Crystal; Case; Functional; Remark; Result
α-cristobalite SiO2(101) surface with 4.9 single silanol groups per nm²; "band of the bend of OH bonded to Si (mixed with the Si-O stretch of OH bonded to Si; motion of the slab's own bonds; the 3rd highest in wavenumber of 3 such; one mode per cell) at the reacting site after the step Ta-O-H* + HfCl4 → Ta-O-HfCl3* + HCl (earlier: TaCl5 binds at O-H and loses Cl as HCl, then H2O replaces the grafted group's Cl with OH, releasing HCl (four times)), 1.6 nm² cell"; DFT (PBEsol); "not checked against measurements; the product may have lower forms; rough, from few k-points"; in-plane infrared intensity I_x + I_y per cell 17 km/mol
uncovered (0001) face of cobalt; "band of the bend of CH bonded to two C and two Co (mixed with the bend of NH bonded to C and two Co; bend of CH bonded to two C; the higher in wavenumber of 2 such; one mode per cell) at the reacting site after the step aniline → NHPh* + H* (aniline dissociates at a bond to H), 0.8 nm² cell"; r2SCAN+rVV10; "not checked against measurements; the product may have lower forms"; infrared intensity I_⊥ (per cell, field perpendicular to the surface plane) 0.1 km/mol
bare Ir(111); "band of the antisymmetric deformation of CH3 bonded to N (the higher in wavenumber of 2 such; 2 modes per cell) at the reacting site before the step SiMe3* → SiMe2* + Me* (earlier: SiMe3(NMe2) dissociates at its bond to NMe2), 1.0 nm² cell"; rev-vdW-DF2; not checked against measurements; infrared intensity I_⊥ (per cell, field perpendicular to the surface plane) 1.0 km/mol
zinc-blende ZnS(110), with one H2S for each top Zn, a third of them split into SH and H; band of the scissor of SH2 bonded to Zn (3 modes per cell) at the reacting site before the step S-H* + MoO2Cl2 → S-MoO2Cl* + HCl, 1.2 nm² cell; DFT (PBEsol); "not checked against measurements; rough, from few k-points"; in-plane infrared intensity I_x + I_y per cell 560 km/mol
amorphous HfO2 surface model (OH coverage = 6.7 nm⁻²); "band of the O-H stretch of weakly hydrogen-bonded OH bonded to two Hf (the lower in wavenumber of 2 such; one mode per cell) at the reacting site before the step O-HfCl3* + H2O → O-HfCl2(OH)* + HCl (earlier: HfCl4 binds at O-H and loses Cl as HCl), 1.2 nm² cell"; DFT (PBEsol); "not checked against measurements; one small patch, and a learned potential made the glass; rough, from few k-points"; in-plane infrared intensity I_x + I_y per cell 540 km/mol
amorphous InGaZnO4 surface model (OH coverage = 6.9 nm⁻²); band of the Ga-O stretch of OH bonded to Ga (one mode per cell) at the reacting site after the step O-MoO2Cl* + H2O → O-MoO2(OH)* + HCl (earlier: MoO2Cl2 binds at O-H and loses Cl as HCl), 1.2 nm² cell; rev-vdW-DF2; "not checked against measurements; one small patch, and a learned potential made the glass; the product may have lower forms"; infrared intensity I_⊥ (per cell, field perpendicular to the surface plane) 26 km/mol
dimerized Si(100) slab (2×1 reconstruction, one terminal H per dimer atom); band of the antisymmetric C-H stretch of CH2 bonded to two C (one mode per cell) at the reacting site after the step Si-H* + Ru(EtCp)(dmpd) → Si-Ru(EtCp)* + Hdmpd (dmpd = 2,4-dimethylpentadienyl), 1.2 nm² cell; r2SCAN+rVV10; "not checked against measurements; the product may have lower forms"; infrared intensity I_⊥ (per cell, field perpendicular to the surface plane) 0.5 km/mol
bare W(110); "band of the C-C stretch of CH bonded to two C and W (mixed with the bend of CH bonded to two C and two W; bend of CH bonded to two C and W; the highest in wavenumber of 3 such; one mode per cell) at the reacting site after the step aniline → NHPh* + H* (aniline dissociates at a bond to H), 1.1 nm² cell"; rev-vdW-DF2; "not checked against measurements; the product may have lower forms"; infrared intensity I_⊥ (per cell, field perpendicular to the surface plane) 0.1 km/mol